Calculated properties

low-density a-InGaZnO4 (ρ = 5.53 g/cm³), In atom (neighbours O at 2.02, 2.07, 2.08 and 2.10 Å; nearest metal Zn at 3.20 Å; 4.49 Å from the defect) at an O vacancy holding one H (charge 0; as H on metal; the missing O was bonded to 1 In and 2 Zn; nearest metals Zn at 1.3 Å, Zn at 2.1 Å, In at 2.1 Å, Ga at 3.1 Å and Zn at 3.7 Å) by HSE06 on r2SCAN geometries (remark: a learned potential made the glass; it may ionize in a larger cell; this form is never the stable one in HSE06) -> integrated s spin density within the atom's PAW sphere 0.004 electrons, p spin population ρp inside the atom's PAW sphere 0.001 electrons, d-orbital spin population in the atom's PAW sphere 0.000 electrons